Computed values

| Formula | Space group | Method | Density [g/cm^3] | Atomization energy per atom [eV per atom] | Electronic DOS g(E$_F$) [per eV per atom] | experiment |
|---|---|---|---|---|---|---|
| lanthanum dialuminide | P6/mmm | DFT (r2SCAN) | 4.15 | 4.22 | 0.525 | LaAl2 (Fd-3m): density = 4.74 g/cm³ (X-ray density) |